Ta<sub>2</sub>CrB<sub>2</sub> [P4/mbm, tetragonal]; Ziman's formula (on r²SCAN's electron-phonon coupling, with PBEsol's spin-orbit correction); relative increase in electron-phonon resistivity with temperature at room temperature in r²SCAN (spin-orbit correction included, if any): 0.433 % per K
ScHf<sub>5</sub> [P-62m, hexagonal]; Ziman's formula (on r²SCAN's electron-phonon coupling, with PBEsol's spin-orbit correction); relative increase in electron-phonon resistivity with temperature at room temperature in r²SCAN (spin-orbit correction included, if any): 0.350 % per K